Calculations on Sr2Ag4GaAl3 (space group P-4m2) with r2SCAN yield a V/N of 22 Å³/atom.
Calculations on Sr2YCoO6 (space group I4/mmm) with r2SCAN+U yield a V/N of 13 Å³/atom.
Calculations on Y2MgZn4Al3 (space group P-4m2) with r2SCAN yield a V/N of 19 Å³/atom.
Calculations on Y4GaSn3 (space group Pmm2) with r2SCAN yield a V/N of 27 Å³/atom.